First-principles data

Within isotropic Eliashberg theory in r²SCAN, PdAuH [R3m] is found to have a superconducting transition temperature from isotropic Eliashberg theory of 0.0 K.
Within r²SCAN, of the electrons alone, at long wavelengths, LaGaN2 [I-42d] is found to have a Δn of 0.259 and an index of refraction (n) of 2.727.
Within DFT (r2SCAN), MgHf₂Os [Fm3̄m] is found to have a heat of formation of -0.28 eV per atom.
Within r²SCAN, from the optical spectrum, Zr3TiN4 [R-3m] is found to have an intraband plasma energy ħω_p of 7.05 eV.